Simulation summary

According to MS2, cobalt nickel silicide (CoNi₃Si₈) (#65) (+1% biaxial strain parallel to (001)) has a cell volume per atom of 12.9 A^3/atom. At the PBE level, indium gallium aluminum nitride (In₂GaAlN₄) (#111) shows a cell volume per atom of 13.5 A^3/atom.